Simulation summary

compound & space group & case & method & remark & net spin moment [μB/atom] \\
\hline
NdAu2Si2 & #139 & - & PBEsol & not the ground state & 0.68 \\
CoPd & Pmmn & (100) surface, 5.3 Å film & PBEsol & - & 1.13 \\
Mo3FeCo2B3 & #38 & - & PBEsol & - & 0.21 \\
chromium oxybromide & #59 & 2D sheet, 2 ML & LDA & - & 1.00 \\